## Mg5O4F2 [P-3m1]
DFT-HSE06 results
theoretical band gap E_g: 6.7 eV

## Ba31 N32 Na1 P1 Ti7 [P1]
r²SCANh results
theoretical band gap E_g: 1.7 eV

## B2ONF [Cmcm]
DD-r²SCANH results
theoretical band gap E_g: 9.0 eV

## Br1 I3 Zn2 [Cmc21]
DFT-HSE06 results
theoretical band gap E_g: 3.5 eV